Calculations on TaNiS5 (space group Cmcm, no. 63) with r²SCAN+rVV10 yield a first moment of the normalized nickel partial phonon density of states of 242 cm-1, a first moment of the normalized tantalum partial phonon density of states of 151 cm-1 and a first moment of the normalized sulfur partial phonon density of states of 256 cm-1.

Calculations on Mg2Pd3O8 (space group C2/m) with r²SCAN yield a first moment of the normalized magnesium partial phonon density of states of 302 cm-1, a first moment of the normalized palladium partial phonon density of states of 272 cm-1 and a first moment of the normalized oxygen partial phonon density of states of 480 cm-1.

Calculations on KNaNbOF5 (space group P4/nmm, no. 129) with r²SCAN yield a first moment of the normalized potassium partial phonon density of states of 118 cm-1, a first moment of the normalized sodium partial phonon density of states of 206 cm-1, a first moment of the normalized niobium partial phonon density of states of 266 cm-1, a first moment of the normalized oxygen partial phonon density of states of 411 cm-1 and a first moment of the normalized fluorine partial phonon density of states of 274 cm-1.

With r²SCAN, we obtain for SrHfGeO5 (space group C2/c) a first moment of the normalized strontium partial phonon density of states of 131 cm-1, a first moment of the normalized hafnium partial phonon density of states of 160 cm-1, a first moment of the normalized germanium partial phonon density of states of 304 cm-1 and a first moment of the normalized oxygen partial phonon density of states of 445 cm-1.

Calculations on RhTeCl (space group C2/m) with r²SCAN+rVV10 yield a first moment of the normalized rhodium partial phonon density of states of 177 cm-1, a first moment of the normalized tellurium partial phonon density of states of 141 cm-1 and a first moment of the normalized chlorine partial phonon density of states of 183 cm-1.

With r²SCAN, we obtain for Cd2Ru(CN)6 (space group P-31m, no. 162) a first moment of the normalized cadmium partial phonon density of states of 108 cm-1, a first moment of the normalized ruthenium partial phonon density of states of 239 cm-1, a first moment of the normalized carbon partial phonon density of states of 729 cm-1 and a first moment of the normalized nitrogen partial phonon density of states of 549 cm-1.

Calculations on LaCu7O12 (space group Im-3) with r²SCAN yield a first moment of the normalized lanthanum partial phonon density of states of 150 cm-1, a first moment of the normalized copper partial phonon density of states of 262 cm-1 and a first moment of the normalized oxygen partial phonon density of states of 443 cm-1.

Calculations on Ca3AsCl3 (space group Pm-3m) with r²SCAN+rVV10 yield a first moment of the normalized calcium partial phonon density of states of 175 cm-1, a first moment of the normalized arsenic partial phonon density of states of 161 cm-1 and a first moment of the normalized chlorine partial phonon density of states of 134 cm-1.

Calculations on Na2PtSe2 (space group Cmc2_1, no. 36) with r²SCAN yield a first moment of the normalized sodium partial phonon density of states of 139 cm-1, a first moment of the normalized platinum partial phonon density of states of 115 cm-1 and a first moment of the normalized selenium partial phonon density of states of 150 cm-1.

Calculations on Cu13Ge3WS16 (space group P-43n) with r²SCAN yield a first moment of the normalized copper partial phonon density of states of 126 cm-1, a first moment of the normalized germanium partial phonon density of states of 200 cm-1, a first moment of the normalized tungsten partial phonon density of states of 160 cm-1 and a first moment of the normalized sulfur partial phonon density of states of 279 cm-1.

With r²SCAN+rVV10, we obtain for AgScP2S6 (space group P-31c, no. 163) a first moment of the normalized silver partial phonon density of states of 41 cm-1, a first moment of the normalized scandium partial phonon density of states of 211 cm-1, a first moment of the normalized phosphorus partial phonon density of states of 410 cm-1 and a first moment of the normalized sulfur partial phonon density of states of 248 cm-1.

With r²SCAN, we obtain for BiCu3Se4 (space group Pmn2_1, no. 31) a first moment of the normalized bismuth partial phonon density of states of 80 cm-1, a first moment of the normalized copper partial phonon density of states of 130 cm-1 and a first moment of the normalized selenium partial phonon density of states of 138 cm-1.

Calculations on Ba2ScInS5 (space group Cmc2_1, no. 36) with r²SCAN+rVV10 yield a first moment of the normalized barium partial phonon density of states of 92 cm-1, a first moment of the normalized scandium partial phonon density of states of 198 cm-1, a first moment of the normalized indium partial phonon density of states of 126 cm-1 and a first moment of the normalized sulfur partial phonon density of states of 220 cm-1.

With r²SCAN+rVV10, we obtain for TlSbTe2 (space group R-3m, no. 166) a first moment of the normalized thallium partial phonon density of states of 44 cm-1, a first moment of the normalized antimony partial phonon density of states of 78 cm-1 and a first moment of the normalized tellurium partial phonon density of states of 85 cm-1.

With r²SCAN+rVV10, we obtain for NaMn(SCN)3·3H2O (space group P-3, no. 147) a first moment of the normalized sulfur partial phonon density of states of 241 cm-1.

With r²SCAN, we obtain for ZnGa2O4 spinel a first moment of the normalized zinc partial phonon density of states of 193 cm-1, a first moment of the normalized gallium partial phonon density of states of 241 cm-1 and a first moment of the normalized oxygen partial phonon density of states of 482 cm-1.

With r²SCAN, we obtain for MgScGaO4 (space group Imma, no. 74) a first moment of the normalized magnesium partial phonon density of states of 340 cm-1, a first moment of the normalized scandium partial phonon density of states of 306 cm-1, a first moment of the normalized gallium partial phonon density of states of 240 cm-1 and a first moment of the normalized oxygen partial phonon density of states of 459 cm-1.

Calculations on Y(SeO3)F (space group P2_1/c, no. 14) with r²SCAN yield a first moment of the normalized yttrium partial phonon density of states of 184 cm-1, a first moment of the normalized selenium partial phonon density of states of 263 cm-1, a first moment of the normalized oxygen partial phonon density of states of 427 cm-1 and a first moment of the normalized fluorine partial phonon density of states of 288 cm-1.

Calculations on Ba2InTiS5 (space group Cmc2_1, no. 36) with r²SCAN+rVV10 yield a first moment of the normalized barium partial phonon density of states of 92 cm-1, a first moment of the normalized indium partial phonon density of states of 127 cm-1, a first moment of the normalized titanium partial phonon density of states of 196 cm-1 and a first moment of the normalized sulfur partial phonon density of states of 222 cm-1.

Calculations on Sr2MnS3 (space group Pnma, no. 62) with r²SCAN yield a first moment of the normalized strontium partial phonon density of states of 112 cm-1, a first moment of the normalized manganese partial phonon density of states of 176 cm-1 and a first moment of the normalized sulfur partial phonon density of states of 213 cm-1.

With r²SCAN, we obtain for CsLi2(OH)3 (space group P2_1/m, no. 11) a first moment of the normalized cesium partial phonon density of states of 66 cm-1, a first moment of the normalized lithium partial phonon density of states of 424 cm-1, a first moment of the normalized oxygen partial phonon density of states of 313 cm-1 and a first moment of the normalized hydrogen partial phonon density of states of 1628 cm-1.

With r²SCAN, we obtain for YNiP (space group P63/mmc) a first moment of the normalized yttrium partial phonon density of states of 142 cm-1, a first moment of the normalized nickel partial phonon density of states of 184 cm-1 and a first moment of the normalized phosphorus partial phonon density of states of 290 cm-1.

Calculations on Cd4Te2SeS (space group I-42m, no. 121) with r²SCAN+rVV10 yield a first moment of the normalized cadmium partial phonon density of states of 96 cm-1, a first moment of the normalized tellurium partial phonon density of states of 111 cm-1, a first moment of the normalized selenium partial phonon density of states of 141 cm-1 and a first moment of the normalized sulfur partial phonon density of states of 236 cm-1.

Calculations on BaCaTi2O6 (space group Amm2) with r²SCAN yield a first moment of the normalized barium partial phonon density of states of 120 cm-1, a first moment of the normalized calcium partial phonon density of states of 183 cm-1, a first moment of the normalized titanium partial phonon density of states of 335 cm-1 and a first moment of the normalized oxygen partial phonon density of states of 401 cm-1.

Calculations on Ba3SbBO3 (space group P6_3/mmc, no. 194) with r²SCAN+rVV10 yield a first moment of the normalized barium partial phonon density of states of 92 cm-1, a first moment of the normalized antimony partial phonon density of states of 90 cm-1, a first moment of the normalized boron partial phonon density of states of 862 cm-1 and a first moment of the normalized oxygen partial phonon density of states of 424 cm-1.

Calculations on AlN (space group R3m, no. 160) with r²SCAN yield a first moment of the normalized aluminum partial phonon density of states of 438 cm-1 and a first moment of the normalized nitrogen partial phonon density of states of 626 cm-1.

Calculations on B1 ZnO with r²SCAN yield a first moment of the normalized zinc partial phonon density of states of 175 cm-1 and a first moment of the normalized oxygen partial phonon density of states of 364 cm-1.

With r²SCAN, we obtain for Co2Ge (space group Pnma, no. 62) a first moment of the normalized cobalt partial phonon density of states of 198 cm-1 and a first moment of the normalized germanium partial phonon density of states of 192 cm-1.

Calculations on ε-NiIn (space group P6/mmm) with r²SCAN yield a first moment of the normalized nickel partial phonon density of states of 185 cm-1 and a first moment of the normalized indium partial phonon density of states of 123 cm-1.

Calculations on GaSi23 (space group Pm-3n, no. 223) with r²SCAN yield a first moment of the normalized gallium partial phonon density of states of 22 cm-1 and a first moment of the normalized silicon partial phonon density of states of 319 cm-1.

With r²SCAN+rVV10, we obtain for K4CdAs2 (space group R-3m, no. 166) a first moment of the normalized potassium partial phonon density of states of 99 cm-1, a first moment of the normalized cadmium partial phonon density of states of 97 cm-1 and a first moment of the normalized arsenic partial phonon density of states of 115 cm-1.

With r²SCAN+rVV10, we obtain for Sr3TeSe2 (space group P-3m1) a first moment of the normalized strontium partial phonon density of states of 114 cm-1, a first moment of the normalized tellurium partial phonon density of states of 96 cm-1 and a first moment of the normalized selenium partial phonon density of states of 118 cm-1.